Calculated properties

| Crystal | Symmetry | Case | Theory | Remark | Result |
|---|---|---|---|---|---|
| In-Zn-O in the amorphous phase (In:Zn at. ratio 2:1) | - | O atom (bonded to 3 In and 1 Zn; 2.87 Å from the defect) at interstitial H (charge -1; as H on metal; nearest metals Zn at 1.7 Å, In at 2.1 Å, In at 2.2 Å, In at 3.0 Å and In at 3.0 Å) | LAK on r2SCAN geometries | such values missed their lab check; a learned potential made the glass; usually not the lowest form at this charge | nuclear quadrupole coupling constant C_Q of ¹⁷O -1.74 MHz |
| ordered Hf<sub>0.5</sub>Zr<sub>0.5</sub>O<sub>2</sub> | #7 | substitutional W impurity at the Hf site, polar orthorhombic phase, Hf and Zr in alternate (001) planes, charge -2, spin 1, about C1 symmetry, nucleus: O with 2 Zr at 2.12 to 2.24 Å, 1 W at 2.18 Å and 1 Hf at 2.24 Å, 2.18 Å from the atom with the most spin | DD-PBE0 on HSE06 geometries | this charge is never the stable one | isotropic ¹⁷O HFCC -4.17 MHz; ¹⁷O anisotropic HFCC A<sub>aniso</sub> (A∥ = A<sub>iso</sub> + 2A_aniso) 2.28 MHz; site spin magnetisation (Voronoi-cell integration) 0.077 electrons |
| ordered AlSb<sub>0.125</sub>As<sub>0.875</sub> | #216 | substitutional Cu impurity at the Al site, ordered alloy, 16e site, first shell of 3 As and 1 Sb atoms, mean neighbour distance 2.49 Å | DFT (r2SCAN) | this charge state isn't settled | QTAIM charge of the Cu atom with the defect in the 0 charge state 0.22 e |
| monolayer of MoS2, then modified (S replaced by 2 O: 8.6 per nm²) | - | recoil ejection of MoO from the surface, MoO (bridging ligands included) kicked normal to and out of the surface, 3 Mo-S, 3 Mo-O and 1 O-Mo bonds to the surface, Mo lying 3.35 Å below the top atom, 1.40 nm² lateral cell, 0 K | PBEsol on r2SCAN geometries | not checked against measurements | ΔE for removal of neutral MoO to infinity (all atoms frozen) 14.05 eV |
| solid Os(C5Me5)H5 | - | molecular crystal, space group P21212, 4 formula units per primitive cell | PBE0-D4//rev-vdW-DF2 | the same calculation in rev-vdW-DF2 missed its lab check on differences between like compounds | static sublimation energy without vibrational contributions 86.3 kJ/mol; enthalpy of sublimation at 298 K 80.7 kJ/mol; D4 London dispersion contribution to the sublimation energy (no vibrations) 86.2 kJ/mol |
| amorphous In-Ga oxide (In:Ga = 1:2) | - | O atom (neighbours Ga at 1.84 Å (which has 5 O), Ga at 1.85 Å (4 O), In at 2.15 Å (6 O)), defect-free, quenched sample 7, 1 eV broadening, energy scale calibrated to ZnO's measured peak | LAK with a full core hole on r2SCAN geometries | such values missed their lab check; a learned potential made the glass | photon energy at which the O K-edge absorption cross section first reaches 0.25 Mb 532.62 eV; centre of gravity of the oxygen K-edge X-ray absorption spectrum over 528–548 eV 538.65 eV; position of the 1st of 3 absorption peaks at the O K edge 534.3 eV; energy of the 2nd of 3 peaks in the O K-edge XANES 537.7 eV; O K-edge absorption peak energy (3rd of 3 peaks) 541.5 eV |
| GaSb (F-43m) with Ge on 3.12% of the Ga sites (5.5×10²⁰ cm⁻³) | - | periodic array of neutral dopants, at the undoped r2SCAN+rVV10 lattice, no spin-orbit coupling | DFT (r2SCAN) | not checked against measurements | conduction band energy at the L point with respect to the CBM in the pristine host 0.194 eV; dopant-induced change in the L-valley offset from the conduction band edge 0.013 eV; E<sub>c</sub>(0.81 ΓX) − E<sub>CBM</sub> in the undoped host 0.557 eV; dopant-induced change in the offset from the band edge of the conduction valley at 0.81 of the Γ–X line 0.044 eV |
| 4H-SiC | P63mc | Sc on Si's site next to interstitial F, 4H polytype, charge -1, spin 1/2, on the quasi-cubic site of Si, about C1 symmetry, nucleus: Si with 1 F at 1.88 Å and 4 C at 1.89 to 1.97 Å, 1.92 Å from the atom with the most spin | r2SCAN on HSE06 geometries | this charge is never the stable one; the isotropic part lacks core polarization | ²⁹Si isotropic hf coupling (A<sub>xx</sub> + A<sub>yy</sub> + A<sub>zz</sub>)/3 26.3 MHz; A<sub>dip</sub>(²⁹Si) (A∥ = A<sub>iso</sub> + 2A_dip) -0.76 MHz |